When the reaction Mo(NtBu)2(NMe2)2 → Mo(NtBu)2(NMe2)* + NMe2* (Mo(NtBu)2(NMe2)2 = bis(tert-butylimido)bis(dimethylamido)molybdenum) at a full inhibitor layer of acetic acid (bound by AcOH → C2H3O2* + ½ H2; 5.6 per nm²), less one molecule per cell, on clean TiN(100) surface (A = 1.78 nm², P = 10 Pa) is calculated with transition-state theory on r²SCAN+rVV10 (remark: not checked against measurements; a structure isn't fully relaxed; from a constrained structure, not a true saddle; the product can fall back, so it assumes a further step that takes 1 s; with estimated vibrations), the log10 of the net rate per site in s⁻¹ at 150 °C, for this reaction in the absence of competing ones is -19.6, the log10 of the net rate per site in s⁻¹ at 250 °C, for this reaction in the absence of competing ones is -19.1 and the log10 of the net rate per site in s⁻¹ at 350 °C, for this reaction in the absence of competing ones is -19.1.
We ran transition-state theory on optB88-vdW//r²SCAN+rVV10 on the reaction Hf(MeCp)2Me(OMe) → Hf(MeCp)2(OMe)* + Me* (Hf(MeCp)2Me(OMe) = methoxo(methyl)bis(methylcyclopentadienyl)hafnium) on Cu2O(100) with 5.6 bridging OH per nm² (a model of copper's native oxide) (1.43 nm² cell, gas at 10 Pa) (remark: r2SCAN+rVV10 missed its lab check on sticking probabilities; the product can fall back, so it assumes a further step that takes 1 s; with estimated vibrations) and found that its log10 of the net rate per site in s⁻¹ at 150 °C, for this reaction in the absence of competing ones is -4.7, its log10 of the net rate per site in s⁻¹ at 250 °C, for this reaction in the absence of competing ones is -4.7, its log10 of the net rate per site in s⁻¹ at 350 °C, for this reaction in the absence of competing ones is -5.4 and its log10 of the net rate per site in s⁻¹ at 450 °C, for this reaction in the absence of competing ones is -7.0.
When the reaction [CH3S]* + Mo(CO)6 → [CH3S]Mo(CO)5* + CO at a full inhibitor layer of methanethiol (bound by MeSH + OH* → CH3S* + H2O; 4.5 per nm²), less one molecule per cell, on amorphous Al2O3 with 7.2 OH per nm² (1.11 nm² cell, gas at 10 Pa) is calculated with transition-state theory on r²SCAN+rVV10 (remark: not checked against measurements; an unconfirmed saddle; one patch of a glass that a learned potential made; the slab has a lower form; with estimated vibrations), the log10 of the net rate per site in s⁻¹ at 150 °C, for this reaction in the absence of competing ones is -5.3, the log10 of the net rate per site in s⁻¹ at 250 °C, for this reaction in the absence of competing ones is -4.4 and the log10 of the net rate per site in s⁻¹ at 350 °C, for this reaction in the absence of competing ones is -3.7.
When the reaction benzotriazole → C6H4N3* + H* (by N-H scission) on a-HfO2 (6.7 OH/nm²) (A = 1.19 nm², P = 10 Pa) is calculated with transition-state theory on r²SCAN+rVV10 (remark: this method missed its lab check on sticking probabilities; one patch of a glass that a learned potential made; the product can fall back, so it assumes a further step that takes 1 s), the log10 of the net rate per site in s⁻¹ at 150 °C, for this reaction in the absence of competing ones is -0.8, the log10 of the net rate per site in s⁻¹ at 250 °C, for this reaction in the absence of competing ones is -0.9, the log10 of the net rate per site in s⁻¹ at 350 °C, for this reaction in the absence of competing ones is -2.9 and the log10 of the net rate per site in s⁻¹ at 450 °C, for this reaction in the absence of competing ones is -4.5.
We ran transition-state theory on HSE06-D3(BJ)//r²SCAN+rVV10 on the reaction [C2H2N3]* + HfCp(NMe2)3 → NMe2* + [C2H2N3]Hf(C5H5)(NMe2)2 (HfCp(NMe2)3 = (cyclopentadienyl)tris(dimethylamido)hafnium) at a full inhibitor layer of 1,2,4-triazole (bound by triazole + NH2* → C2H2N3* + NH3; 3.4 per nm²) on amorphous Si3N4, surface groups: 4.3 NH2/nm² + 4.3 NH/nm² (A = 1.16 nm², P = 10 Pa) (remark: not checked against measurements; from a constrained structure, not a true saddle; its edge-sharing tetrahedra may be unusually reactive; one patch of a glass that a learned potential made; the separated products may be too high; the slab has a lower form; with estimated vibrations) and found that its log10 of the net rate per site in s⁻¹ at 150 °C, for this reaction in the absence of competing ones is -8.0, its log10 of the net rate per site in s⁻¹ at 250 °C, for this reaction in the absence of competing ones is -7.2 and its log10 of the net rate per site in s⁻¹ at 350 °C, for this reaction in the absence of competing ones is -6.7.
We ran transition-state theory on r²SCAN+rVV10 on the reaction RuEt(CO)2* + H2 → RuH(CO)2* + C2H6 on methylated amorphous SiO2 (a model of SiOCH), with 2.8 Si-CH3 and 1.4 OH per nm², carrying the product of O-H* + RuCpEt(CO)2 → O-RuEt(CO)2* + CpH (A = 1.45 nm², P = 10 Pa) (remark: not checked against measurements; one patch of a glass that a learned potential made; the adsorbed molecule has a nearly broken bond; the slab may have a lower form) and found that its log10 of the net rate per site in s⁻¹ at 150 °C, for this reaction in the absence of competing ones is 1.5, its log10 of the net rate per site in s⁻¹ at 250 °C, for this reaction in the absence of competing ones is 1.5, its log10 of the net rate per site in s⁻¹ at 350 °C, for this reaction in the absence of competing ones is 1.6 and its log10 of the net rate per site in s⁻¹ at 450 °C, for this reaction in the absence of competing ones is 1.6.
When the reaction MoHOBr2* + H2 → MoH2Br2(OH)* on Si(100)-(2×1), with one H on each dimer atom, carrying the product of MoO2Br2 → MoOBr2(H)* + O* (with what it took from the surface in brackets) (A = 1.18 nm², P = 10 Pa) is calculated with transition-state theory on HSE06-D3(BJ)//r²SCAN+rVV10 (remark: not checked against measurements; a higher saddle may lie on the way; the product can fall back, so it assumes a further step that takes 1 s; with estimated vibrations), the log10 of the net rate per site in s⁻¹ at 150 °C, for this reaction in the absence of competing ones is -17.0, the log10 of the net rate per site in s⁻¹ at 250 °C, for this reaction in the absence of competing ones is -16.0, the log10 of the net rate per site in s⁻¹ at 350 °C, for this reaction in the absence of competing ones is -15.3 and the log10 of the net rate per site in s⁻¹ at 450 °C, for this reaction in the absence of competing ones is -14.8.
We ran transition-state theory on rev-vdW-DF2//r²SCAN+rVV10 on the reaction MoO2Cl2 → MoO2Cl* + Cl* at a full inhibitor layer of (dimethylamino)trimethylsilane (bound by SiMe3(NMe2) → SiC5H14N* + ½ H2; 2.0 per nm²), less one molecule per cell, on Mo (110), bare (A = 1.54 nm², P = 10 Pa) (remark: not checked against measurements; the product can fall back, so it assumes a further step that takes 1 s; with estimated vibrations) and found that its log10 of the net rate per site in s⁻¹ at 250 °C, for this reaction in the absence of competing ones is -1.2, its log10 of the net rate per site in s⁻¹ at 400 °C, for this reaction in the absence of competing ones is -0.9 and its log10 of the net rate per site in s⁻¹ at 550 °C, for this reaction in the absence of competing ones is -0.8.